Computed values

| Formula | Symmetry | Functional | min. optical phonon freq. at Γ (imag. as negative) [cm⁻¹] |
|---|---|---|---|
| Ta-Au compound TaAu5 | No. 38 | PBEsol | 38.82 |
| BeZn4S3Te2 | R3m | PET-OMat-S (machine-learned potential) | 32.46 |
| Th-Ni-Pb compound ThNiPb | No. 216 | PBEsol | 126.5 |
| SnGe4Se4Te | No. 160 | PET-MAD-S 1.6 (machine-learned potential) | 34.75 |
| La-Rh-In compound La3Rh2In3 | No. 12 | PBEsol | 44.38 |
| Ir-Zn-Al compound Ir5ZnAl4 | No. 123 | PET-OMat-S (machine-learned potential) | 61.52 |
| Hf2Sn | I4/mcm | PBEsol | 38.60 |
| HgZn2S3 (mercury zinc sulfide) | No. 4 | PET-OMat-S (machine-learned potential) | 20.78 |
| Nb3W3Mo2 | Immm | PBEsol | 125.9 |
| BiSb3Te6 | No. 11 | PBEsol | 17.07 |
| HfMo2N3 (hafnium molybdenum nitride) | No. 182 | PBEsol | 121.1 |
| Ti-Ta-Mo compound Ti2TaMo6 | No. 12 | PET-MAD-S 1.6 (machine-learned potential) | 100.8 |
| CoNi3Cu2 | P4mm | PET-OMat-S (machine-learned potential) | 97.13 |
| Pd-Ni compound PdNi5 | No. 189 | MEAM (force field) | 142.5 |
| Ta5Fe | P4/mmm | SevenNet-l3i5 (machine-learned potential) | 41.20 |
| Mo-Pt compound MoPt4 | No. 87 | MEAM (force field) | 106.6 |